DFT results

Pb$_3$S$_2$Se (C2/c, No. 15) by DFT (r2SCAN) (remark: doubtful) => hole effective mass (harmonic mean over directions) 0.146 m₀
TiAuIn intermetallic (F-43m, No. 216) by mTASK => hole effective mass (harmonic mean over directions) 0.857 m₀
NaIF6 (R-3) by DFT (r2SCAN) => hole effective mass (harmonic mean over directions) 2.823 m₀
KRb₃Sr₄Bi₂As₂ (Imm2) by r2SCAN+SOC => hole effective mass (harmonic mean over directions) 1.559 m₀, mixing energy relative to KRb$_3$Sr$_4$Bi$_4$ and KRb$_3$Sr$_4$As$_4$ in the I4mm structure 8.874 meV/atom
CsLiSe (cesium lithium selenide) (P4$_2$/mmc, No. 131) by mBEEF => hole effective mass (harmonic mean over directions) 1.931 m₀
Cu$_2$GeMgSe$_4$ (I-4, No. 82) by HLE17 => hole effective mass (harmonic mean over directions) 0.449 m₀
CLu$_2$N$_2$O$_2$ (P6$_3$/mmc, No. 194) by DFT (PBEsol) (remark: doubtful: two programs disagree under PBEsol) => hole effective mass (harmonic mean over directions) 6.231 m₀
ScNaTe$_2$ (scandium sodium telluride) (P-42$_1$m, No. 113) by DFT (r2SCAN) => hole effective mass (harmonic mean over directions) 0.371 m₀
SrAl$_2$C$_2$ (strontium aluminum carbide) (P-3m1, No. 164) by TASK => hole effective mass (harmonic mean over directions) 0.474 m₀
Be2Ge2P3Sb (C2) by r2SCAN+rVV10+SOC => hole effective mass (harmonic mean over directions) 0.201 m₀
AlNaPo$_2$ (I4/mcm, No. 140) by vdW-DF-C09 (remark: doubtful) => hole effective mass (harmonic mean over directions) 0.372 m₀
CdHg$_2$ZnS$_4$ (cadmium mercury zinc sulfide) (Amm2, No. 38) by PBEsol+U (remark: doubtful: the gap is so narrow that the bands may be inverted) => hole effective mass (harmonic mean over directions) 0.121 m₀
BaLi$_2$S$_4$Si (I-42m, No. 121) by DFT (r2SCAN) => hole effective mass (harmonic mean over directions) 0.955 m₀
BNaO$_4$Zr (I-4, No. 82) by DFT (PBEsol) => hole effective mass (harmonic mean over directions) 2.935 m₀, modulus of rigidity (Hill average) 26.70 GPa, modulus of elasticity (Hill average) 68.50 GPa, C11 100.4 GPa, C12 31.47 GPa
Ba$_2$ZnF$_6$ (barium zinc fluoride) (P-3m1, No. 164) by r2SCAN+D4 (remark: doubtful) => hole effective mass (harmonic mean over directions) 3.505 m₀
Hf3TiRh4Bi4 (P-43m) by DFT (PBEsol) => hole effective mass (harmonic mean over directions) 0.334 m₀, modulus of rigidity (Hill average) 52.78 GPa, modulus of elasticity (Hill average) 140.6 GPa, C11 213.2 GPa, C12 102.7 GPa